Simulation summary

According to TASK, a Ge vacancy near the SiO2/relaxed Si0.25Ge0.75(001) interface (3.3 Å deep in Si0.25Ge0.75 from interface 2, site coordinated by 3 Ge and 1 Si) (remark: one site in one model; one charge is only metastable; a nearby site is lower; a lower state of another sort isn't counted; the same calculation in HSE06 missed its lab check) has a thermodynamic charge-state transition energy (+1/0) from the valence band top of Si0.25Ge0.75 of -0.37 eV and a thermodynamic charge-state transition energy (-2/-3) from the valence band top of Si0.25Ge0.75 of 1.12 eV.